hybrid DFT (HSE06) gives substitutional C on an O site near the amorphous HfO2/amorphous InGa3Zn2O8 interface (1.9 Å into the amorphous InGa3Zn2O8 from interface 1) (remark: one site in one model; a metastable level; the glass itself may hold the carrier; includes a wider rearrangement of the stack; this method missed its lab check) a transition level above valence band of amorphous InGa3Zn2O8 (+3/+2) of 2.41 eV and a transition level above valence band of amorphous InGa3Zn2O8 (+1/0) of 2.44 eV.